{"formula": "tantalum iridium silicide TaIrSi", "sg": "#62", "case": "(001) face, 3.6 Å slab", "xc": "DFT (LDA)", "E_vac − EF [eV]": 4.46}
{"formula": "RbSbS2 (001) surface", "sg": "#2", "case": "11.5 Å slab", "xc": "DFT (PBEsol)", "surface energy [J/m²]": 0.17}
{"formula": "thallium ytterbium sulfide TlYbS2", "sg": "#166", "case": "H(i)⁰ defect, 28-atom supercell, elemental reference states", "xc": "hybrid DFT (HSE06)", "remark": "doubtful: it includes the strain energy of another functional's geometry", "E_f [eV]": 1.60}
{"formula": "HfTaSnS6", "sg": "P3m1", "xc": "HISS", "mean density of states in a window of roughly ±0.4 eV centred on EF [states/eV per atom]": 0.181}